First-principles data

crystal & space group & system & method & remark & result \\
\hline
AlCpI2 adsorbed on Al/Ir-terminated IrAl(110) & - & - & detailed balance with unit sticking on RPBE//rev-vdW-DF2 & the same calculation in rev-vdW-DF2 missed its lab check on binding energies; some starts fell apart, so it may be short-lived & log10(k$_d$/s⁻¹) for desorption at 200 °C 2.4; log10(k$_d$/s⁻¹) for desorption at 300 °C 5.4; log10(k$_d$/s⁻¹) for desorption at 400 °C 7.5 \\
γ-ZrH & P42/mmc & r2SCAN structure & r²SCAN with spin–orbit coupling & - & average Fermi velocity 4.42 ×10⁵ m/s \\
orthorhombic antipolar HfO$_2$ (space group No. 61, Pbca) containing cerium on 18.8% of its cation sites & - & stress-free, one quasi-random Hf26Ce6O64 cell & r2SCAN meta-GGA & - & smallest pseudocubic lattice constant 5.105 Å; intermediate-length cell edge in the pseudocubic setting 5.146 Å; longest pseudocubic lattice constant 5.286 Å \\
Rh 3-atom cluster on the bare (001) face of tetragonal W$_2$N (β-Mo$_2$N-type) & - & lowest form found, including any reaction with the surface & DFT (PBEsol) & it reacts with the surface, and a lower structure may well be missing; the surface is metastable, as it has a lower form & min. d(Rh–Rh), intracluster 2.62 Å; shortest bond length to surface N 1.97 Å; Σq_Bader over the cluster atoms -1.16 e; net spin magnetization of the cluster by Hirshfeld partitioning 0.0 Bohr magnetons; cluster–substrate binding energy excluding the relaxation of the detached cluster (positive = bound) 14.88 eV \\
monoclinic (P21/c) Hf0.5Zr0.5O2 with Bi on 18.8% of the cation sites and compensating vacancies on 4.69% of the O sites & - & stress-free, one quasi-random Hf13Zr13Bi6O61 cell & DFT (PBEsol) & - & mean static dielectric constant at fixed strain 22.1; smallest principal component of the clamped static dielectric tensor 19.6; intermediate principal clamped static permittivity ε^S 22.2; greatest principal value of the static relative permittivity tensor at zero strain change 24.6 \\
(0001)-oriented α-Al$_2$O$_3$ with a hydroxylated surface, 15.3 bridge-bonded OH per nm² & - & reaction O-H* + W(NtBu)2(NMe2)2 → O-W(NtBu)2(NMe2)* + HNMe2 (first ligand exchange), 1.37 nm² cell & HSE06-D3(BJ)//r²SCAN+rVV10 & not checked against measurements; other bonds change too & reaction energy from separated reactants to separated products -1.75 eV; energy of reaction from isolated reactants to adsorbed products, before any product desorbs -0.85 eV \\
adatom of iridium on the (011)-oriented surface of MnP-type IrSi terminated by silicon atoms & - & ideal cut, lowest-energy termination & PBEsol + transition-state theory with r²SCAN vibrations & the same calculation in r2SCAN missed its lab check on pure metals' adatoms; the perfect crystal would probably distort at 0 K; a lower path may exist; the crystal distorts easily, so it may depend on the cell & log10 D$_{defect}$ (cm²/s) at 300 °C, ∥ [100] -16.8 \\
amorphous In-Ga-O with In:Ga = 1:1 & - & O atom (neighbours Ga at 1.98 Å (which has 5 O), In at 2.11 Å (5 O), In at 2.31 Å (5 O), In at 2.33 Å (4 O); 2.78 Å from the defect) at an O vacancy (charge +1; the missing O was bonded to 2 In and 1 Ga; nearest metals In at 2.0 Å, In at 3.0 Å, Ga at 3.1 Å, Ga at 3.2 Å and Ga at 3.3 Å) & LAK on r²SCAN geometries & a learned potential made the glass; this form is never the stable one in HSE06 & site-projected s spin magnetisation (PAW sphere) 0.008 electrons; atomic p spin population (PAW sphere) 0.057 electrons \\
Nb(110) with its terrace covered by 0.8 Br per nm² & - & etch step *Nb + *Br → NbBr(g) (the Nb is an adatom, and takes Br from the terrace), 1.23 nm² cell & rev-vdW-DF2//r²SCAN+rVV10 & not checked against measurements; its electronic state is in doubt; the open-shell product is less sure; the saddle may be that of another motion & overall energy barrier, desorption included (largest energy rise from any state to any later state) 6.14 eV \\
gas-phase electron-impact dissociative ionization GaCl$_3$(C$_2$H$_4$) + e⁻ → Cl⁺ + GaCl$_2$(C$_2$H$_4$) + 2e⁻ & - & - & r²SCAN-D4//ωB97X-D3(BJ) & not checked against measurements & thermochemical threshold at 0 K 17.00 eV \\
gas-phase oxidative addition of SiH$_2$Cl$_2$ to W(CO)$_5$ to form WH(SiHCl$_2$)(CO)$_5$ & - & - & ωB97X-D3(BJ) & - & activation entropy ΔS‡ at 298 K and 1 bar for the singlet pathway from isolated reactants -164.7 J/(mol K); vibrational zero-point component of Δ‡H on the singlet PES referenced to the separated reactants 2.0 kJ/mol \\
an O vacancy near the interface of SiO2 on Si(001) & - & 1.3 Å into the amorphous SiO2 from interface 1, total charge +1, reaction: Si-H-Si → Si-Si + H on a nearby anion & HISS & one path at one site in one model; not checked against measurements & barrier for the forward reaction 2.51 eV \\